Crystal; Space group; System; Method; Remark; Result
monoclinic Ta₇Se₁₂; C2/m; Br replacing Se (BrSe) (site 2 of 4), site fraction 1/24; r²SCAN+D3(BJ); -; density of states within about 0.4 eV of the Fermi energy 0.436 states/eV per atom
tetragonal Ti₂PdAl₈; P4/mmm; neutral vacancy on the Al sublattice (VAl) (site 1 of 3), pure-element reservoirs, 44-atom supercell; rev-vdW-DF2; doubtful: it includes the strain energy of another functional's geometry; defect formation energy 1.22 eV